Task: estimate the DFT-PBEsol result for rhombohedral KBrF<sub>6</sub> [R-3m, no. 166].
Answer: calculated electronic band gap 3.83 eV

Q: What does rVV10 give for monoclinic C<sub>22</sub>I<sub>14</sub> [C2/m, no. 12]?
A: The formation energy from the elements is 0.26 eV/atom.